- Ga-Zn-O in the amorphous phase (Ga:Zn at. ratio 2:1), O atom (bonded to 2 Ga and 2 Zn at 1.90 to 2.09 Å), defect-free, quenched sample 8: LAK on r2SCAN geometries (remark: such values missed their lab check; a learned potential made the glass) quadrupole coupling C_Q of ¹⁷O -2.05 MHz